Simulation summary

Formula  Symmetry  Functional  Result
Tl2VCl5F  I4mm  r²SCAN+U+rVV10  principal EFG component Vzz at the Tl site 3.40 ×10²¹ V/m²; EFG asymmetry parameter η at the Tl site 0.92; principal EFG component Vzz at the V site 3.33 ×10²¹ V/m²; EFG asymmetry parameter η at the V site 0.00; abs(CQ) for V 4.19 MHz; highest ν_NQR(V) 0.898 MHz
Ga15InMg4  P4/mmm, #123  r²SCAN  principal EFG component Vzz at the In site 4.68 ×10²¹ V/m²; EFG asymmetry parameter η at the In site 0.00; abs(CQ) for In 87.3 MHz; highest ν_NQR(In) 14.6 MHz
V2SrF6  P-31m, #162  r²SCAN+U  principal EFG component Vzz at the Sr site -3.30 ×10²¹ V/m²; EFG asymmetry parameter η at the Sr site 0.00; abs(CQ) for Sr 24.3 MHz; highest ν_NQR(Sr) 4.05 MHz; principal EFG component Vzz at the V site 0.36 ×10²¹ V/m²; EFG asymmetry parameter η at the V site 0.00
CuLaRaS3  Cmcm, #63  r²SCAN+rVV10  principal EFG component Vzz at the Cu site -2.11 ×10²¹ V/m²; EFG asymmetry parameter η at the Cu site 0.11; abs(CQ) for Cu 11.2 MHz; highest ν_NQR(Cu) 5.61 MHz